Computed values

Formula & Space group & Case & Theory & Remark & Highest zone-center phonon [cm⁻¹] \\
\hline
trigonal Sc$_2$AuGa$_3$ & P3m1, #156 & - & DFT-HSE06 & without LO-TO splitting & 255 \\
cubic CdRhNiSn & F$\bar{4}$3m, #216 & - & DFT-HSE06 & without LO-TO splitting & 180 \\
monoclinic NiC$_2$N$_2$SeS & Cm, #8 & [010] axis strained uniaxially by +3% & rVV10 & without LO-TO splitting & 2107 \\
tetragonal Hf$_2$Bi & I4/mmm, #139 & - & DFT-PBEsol & without LO-TO splitting & 175 \\